{"formula": "tetragonal Ti2N", "sg": "P42/mnm", "case": "cleavage fracture on (001) planes, anti-rutile-type structure, cut between atomic planes 1.51 Å apart, with Ti and N outermost on both sides", "xc": "r²SCAN", "remark": "r2SCAN probably overstates the clean faces' magnetism", "rigid-body separation energy E_sep at a crack opening of 0.15 Å [J/m²]": 0.196, "rigid-body separation energy E_sep at a crack opening of 0.3 Å [J/m²]": 0.675, "rigid-body separation energy E_sep at a crack opening of 0.45 Å [J/m²]": 1.306, "rigid-body separation energy E_sep at a crack opening of 0.6 Å [J/m²]": 1.998, "rigid-body separation energy E_sep at a crack opening of 0.8 Å [J/m²]": 2.914, "rigid-body separation energy E_sep at a crack opening of 1.05 Å [J/m²]": 3.920}
{"formula": "cubic CaO", "sg": "Fm-3m", "case": "cleavage fracture on (211) planes, cleavage across an interplanar gap of 0.98 Å, exposing Ca and O atoms on each side", "xc": "r²SCAN", "rigid-body separation energy E_sep at a crack opening of 1.4 Å [J/m²]": 3.444, "rigid-body separation energy E_sep at a crack opening of 1.9 Å [J/m²]": 4.513, "rigid-body separation energy E_sep at a crack opening of 2.6 Å [J/m²]": 5.468, "rigid-body separation energy E_sep at a crack opening of 3.6 Å [J/m²]": 6.102, "unrelaxed W_sep at large separation [J/m²]": 6.330}